Within r2SCAN on r2SCAN+rVV10 geometries, a surface N atom (bonded to Ta, and to 2 Si of the adsorbate; 1.3 Å above the adsorbate-free surface's top heavy atom) beside reacted trisilylamine (split into SiH2 (on N and Ta), 3 × H (on Ta) and H4NSi2 (on N and Ta)) on bare cubic TaN(100), distorted (coverage 0.65 per nm²) (remark: the thin slab distorts; the surface is metastable, as it has a lower form; other products may be lower) is found to have a Bader effective charge of nitrogen in the ground state of -2.04 e and a Q_Bader of N (final state, incl. core-hole charge) of -1.62 e.